Computed values

## strontium titanium molybdenum oxide Sr3TiMoO7 [I4mm], under biaxial strain of +1% in the (100) plane
PET-OMat-S (machine-learned potential) results
energy relative to the unstrained cell: 1.991 meV/atom
mean in-plane stress, positive in tension: 2.317 GPa